Calculated properties

orthorhombic TeSeO6 in Pnn2, No. 34
functional: TPSSh
remark: doubtful: it includes the strain energy of another functional's geometry
formation energy referenced to the Pnna phases of TeO3 and SeO3: 6.182 meV/atom